Calculated properties

VASP (PBEsol) gives SnS doped to 10^20.2 cm⁻³ with thallium and grown at 500 °C with the anion chemical potential a fraction 1 of the way from the anion-poor to the anion-rich limit a log₁₀ of the valence-band hole concentration in cm⁻³ of 20.21, an acceptor level EA of 0.00138 eV, a log10 of the compensating charge density in cm⁻³ of 14.37 and a μ − μ_sat of -0.203 eV.